TiN (100), bare, reaction [C6H5N]H* + Mn(iPr-amd)2 → [C6H5N]Mn(iPr-amd)* + HiPr-amd (Mn(iPr-amd)2 = bis(N,N'-diisopropylacetamidinato)manganese) at a full inhibitor layer of aniline (bound by aniline → C6H6N* + ½ H2; 4.5 per nm²), 1.78 nm² cell, gas at 10 Pa by transition-state theory on optB88-vdW//r2SCAN+rVV10 (remark: not checked against measurements; a structure isn't fully relaxed; from a constrained structure, not a true saddle; with estimated vibrations) -> activation energy for reaction out of the adsorbed state from the Arrhenius equation at 250 °C 5.28 eV, log10 k_fwd (k_fwd in s⁻¹, adsorbed reactant) at 250 °C -38.8, base-10 logarithm of the reactive sticking coefficient, 250 °C -51.0
pristine Ru(0001), reaction RuO4 → RuO3* + O* at a full inhibitor layer of butanoic acid (bound by nPrCOOH → C4H7O2* + ½ H2; 6.3 per nm²), less one molecule per cell,, 1.57 nm² cell, gas at 10 Pa by transition-state theory on r2SCAN+rVV10 (remark: not checked against measurements; from a constrained structure, not a true saddle; the adsorbed precursor is ionized, so this holds only at about one per cell; the inhibitors move aside, over an unknown barrier; the rate leaves out the wait in a deeper state, so may be far too fast; the top may be a constrained point on the way into the layer; with estimated vibrations) -> activation energy for reaction out of the adsorbed state from the Arrhenius equation at 250 °C 0.59 eV, lg(A/s⁻¹) for the forward reaction of the adsorbed reactant, T = 250 °C 12.1, log10 k_fwd (k_fwd in s⁻¹, adsorbed reactant) at 250 °C 6.4
amorphous HfO₂ with 6.7 OH/nm², tris(methylcyclopentadienyl)yttrium adsorbed on a full inhibitor layer of butanethiol (bound by BuSH + OH* → C4H9S* + H2O; 3.3 per nm²), 1.19 nm² cell by transition-state theory on rev-vdW-DF2//r2SCAN+rVV10 (remark: not checked against measurements; crowded by its periodic images; one patch of a glass that a learned potential made; with estimated vibrations) -> molecular desorption activation energy from the local Arrhenius slope at 250 °C 0.72 eV, base-10 logarithm of the rate constant for desorption of the intact molecule in s⁻¹ at 150 °C 9.6, base-10 logarithm of the rate constant for desorption of the intact molecule in s⁻¹ at 250 °C 11.3, base-10 logarithm of the rate constant for desorption of the intact molecule in s⁻¹ at 350 °C 12.4
pristine W(110), reaction MoO2(acac)2 → MoO(acac)2* + O* (MoO2(acac)2 = bis(acetylacetonato)dioxomolybdenum) at a full inhibitor layer of acetylacetone (enol) (bound by Hacac → C5H7O2* + ½ H2; 2.7 per nm²), 1.48 nm² cell by optB88-vdW//r2SCAN+rVV10 (remark: not checked against measurements; other bonds change too; the inhibitors move aside, over an unknown barrier) -> energy of the adsorbed products relative to the separated reactants -1.26 eV
amorphous SiO₂ with 4.1 OH/nm², reaction O-H* + MoO2Cl2 → O-MoO2Cl* + HCl at a full inhibitor layer of phenylphosphonic acid (bound by PhPO3H2 + OH* → PC6H6O3* + H2O; 3.4 per nm²), 1.45 nm² cell, gas at 10 Pa by transition-state theory on ωB97M-V//r2SCAN+rVV10 (remark: not checked against measurements; a higher saddle may lie on the way; a surface atom is drawn up, over an unknown barrier; an unconfirmed saddle; one patch of a glass that a learned potential made; the slab has a lower form; with estimated vibrations) -> log10 of net reaction events per site per second at 250 °C, disregarding competing reactions -12.3, log10 of net reaction events per site per second at 400 °C, disregarding competing reactions -9.8, log10 of net reaction events per site per second at 550 °C, disregarding competing reactions -8.1
pristine Cu(111), (cyclopentadienyl)trimethoxohafnium adsorbed on a full inhibitor layer of aniline (bound by aniline → C6H6N* + ½ H2; 5.4 per nm²), less one molecule per cell,, 1.48 nm² cell, gas at 10 Pa by transition-state theory on rev-vdW-DF2//r2SCAN+rVV10 (remark: not checked against measurements; with estimated vibrations) -> log10 θ_eq of the intact molecule at 250 °C, neglecting reactions -10.5